DFT results

a-In-Zn-O (cation ratio In:Zn = 1:1), In atom (bonded to 6 O; 3.12 Å from the defect) at interstitial H (charge -1; as H on metal; nearest metals Zn at 1.7 Å, Zn at 1.8 Å, In at 2.8 Å, Zn at 2.9 Å and Zn at 3.1 Å)
functional: LAK on r2SCAN geometries
remark: such values missed their lab check, which had only other elements; a learned potential made the glass; usually not the lowest form at this charge
quadrupole coupling constant C_Q of ¹¹⁵In: 226 MHz

gaseous MoCp(CO)2(NO), name: dicarbonyl(cyclopentadienyl)(nitrosyl)molybdenum
functional: B2GP-PLYP-D3(BJ)//ωB97X-D3(BJ)
remark: not checked against measurements; the double hybrid and the other functionals disagree; spin-contaminated
vertical ionization energy: 8.52 eV
adiabatic ionisation energy: 8.36 eV

wurtzite AlN with Li on 12.5% of the cation sites and P on 12.5% of the cation sites, stress-free, one quasi-random Al36Li6P6N48 cell, single domain
functional: HSE06
remark: the same calculation in r2SCAN+rVV10 missed its lab check
piezoelectric coefficient d33: 8.2 pm/V
piezoelectric coefficient d31: -3.2 pm/V
piezoelectric coefficient d15: -3.4 pm/V
film piezoelectric modulus d33,f under substrate clamping, along c: 5.73 pm/V

non-crystalline In–Ga–Zn oxide with [In]:[Ga]:[Zn] = 2:1:1, O atom (bonded to 2 In and 2 Zn; 2.76 Å from the defect) at an O vacancy (charge +2; the missing O was bonded to 2 In, 1 Ga and 1 Zn; nearest metals Zn at 2.2 Å, Ga at 2.4 Å, In at 2.4 Å, In at 2.6 Å and Zn at 3.5 Å)
functional: HSE06 on r2SCAN geometries
remark: such values missed their lab check; a learned potential made the glass
oxygen-17 quadrupolar coupling C_Q: 1.80 MHz

surface reaction Ti(NH)I4(ads) + H(ads) → Ti(NH)I3(ads) + HI(ads) on N/Ti-terminated TiN(100)
functional: RPBE//rev-vdW-DF2
remark: the barrier may be too low, as DFT didn't follow the whole path
E_act vs. separately adsorbed reactants: 1.22 eV

fcc copper(111) / fcc iridium(111), the lowest in energy of 3 small samples, listed from the bottom up, matched at 13:12 surface cells, strained by up to 1.7%, each crystal's close-packed rows turned from the last one's by 16°, with about 50% of the atoms exchanged at random between the two interfacial planes
functional: PBEsol + Landauer transport
remark: the same calculation in r2SCAN missed its lab check on sharp joins of pure metals; the mixing is imposed, and needn't be stable
areal resistance: 0.786 fΩ m²
average electron reflection coefficient, incident from the bottom Cu: 39.4 %
average reflection probability R for electrons incident from the upper Ir side: 66.2 %
G/A (Landauer): 0.6717 ×10¹⁵ S/m²

amorphous HfO2 with 6.7 OH per nm², reaction O-[C6H11]* + HfCp(NMe2)3 → O-Hf(C5H5)(NMe2)2* + [C6H11]NMe2 (HfCp(NMe2)3 = (cyclopentadienyl)tris(dimethylamido)hafnium) at a full inhibitor layer of 3-hexyne (bound by hexyne + H* → C6H11*; 2.5 per nm²), 1.19 nm² cell, gas at 10 Pa
functional: transition-state theory on r2SCAN+rVV10
remark: not checked against measurements; a higher saddle may lie on the way; an unconfirmed saddle; one patch of a glass that a learned potential made; the separated products may be too high; with estimated vibrations
log₁₀ of the net reaction rate per surface site (s⁻¹) at 150 °C, side reactions ignored: -26.1
log₁₀ of the net reaction rate per surface site (s⁻¹) at 250 °C, side reactions ignored: -22.5
log₁₀ of the net reaction rate per surface site (s⁻¹) at 350 °C, side reactions ignored: -20.0

In-terminated InAs(001)/Al2O3 heterostructure, O atom (bonded to 3 Al at 1.76 to 2.08 Å; 5.2 Å into the amorphous Al2O3 from the interface) in a stack
functional: PBEsol ΔSCF on HSE06 geometries
remark: atoms' shifts narrowly missed their lab check; one small model of the interface
ΔEB(O 1s) referenced to the average line position inside the a-Al2O3 layer: -0.76 eV
ΔEB(O 1s, initial state) relative to the amorphous Al2O3 interior mean: -0.61 eV
core-hole screening contribution to the O 1s shift with respect to the average line in the interior of the amorphous Al2O3: -0.15 eV

additional sodium atom in the amorphous TiO2 matrix, charge +1, mean over cells' lowest sites
functional: r2SCAN
remark: this method missed its lab check; a learned potential made the glass
distance between Na and the closest atom: 2.24 angstrom

non-crystalline In–Ga–Zn oxide with [In]:[Ga]:[Zn] = 1:1:4, Zn atom (bonded to 4 O; 3.51 Å from the defect) at interstitial H (charge -1; as H on metal; nearest metals Zn at 1.7 Å, Zn at 1.7 Å, In at 2.8 Å, Ga at 3.0 Å and Zn at 3.4 Å)
functional: r2SCAN
remark: such values missed their lab check; a learned potential made the glass; usually not the lowest form at this charge
⁶⁷Zn quadrupole coupling constant (C_Q): 20.2 MHz
quadrupolar asymmetry parameter ηQ: 0.69

yttrium-doped ZrO2, antipolar orthorhombic phase (Pbca), 6.25% of cation sites doped, 1.56% of oxygen sites vacant as compensation, clamped to the polar phase's (001) plane at -1% biaxial strain, in its own lowest orientation, one quasi-random Zr30Y2O63 cell
functional: LDA
remark: not checked against measurements
energy difference from the polar Pca2_1 film, E − E_film(Pca2_1): -12.0 meV per formula unit

InGaZnO4 (amorphous), Zn atom (bonded to 4 O; 2.54 Å from the defect) at interstitial H (charge +1; as a hydroxyl; nearest metals Ga at 2.5 Å, Zn at 2.5 Å, Zn at 2.5 Å, Zn at 2.6 Å and Ga at 3.0 Å)
functional: r2SCAN
remark: such values missed their lab check; a learned potential made the glass
⁶⁷Zn quadrupole coupling constant (C_Q): 26.1 MHz
quadrupolar asymmetry parameter ηQ: 0.34

monoclinic P21/c ZrO2 with 3.12% Si substitution on the cation sublattice and 3.12% uncompensated vacancies on the O sublattice, stress-free, one quasi-random Zr31SiO62 cell
functional: r2SCAN+rVV10
average Bader charge per Si atom: 1.90 e
average Bader charge per Zr atom: 2.64 e
average Bader charge per O atom: -1.35 e

gaseous GaMe2(OSiMe3)⁻, doublet, anion of: dimethyl(trimethylsiloxo)gallium
functional: ωB97X-D3(BJ)
ZPE: 5.047 eV

2H-WS2, Cr on the W site
functional: DD-RSH-CAM
remark: this method missed its lab check on levels
zero-phonon line energy E_ZPL for capture of a hole by the defect with charge -1: 0.82 eV

interstitial metal atom, Mo, in organosilicate low-k dielectric (SiCOH) with [CH3]/[Si] = 2/3, charge +1, mean over cells
functional: r2SCAN+rVV10 on r2SCAN geometries
remark: not checked against measurements; the glass is a bond-switching model; a lower path may be missing; a saddle is unconfirmed
diffusion barrier for 10 Å of travel starting at the global-minimum site: 2.07 eV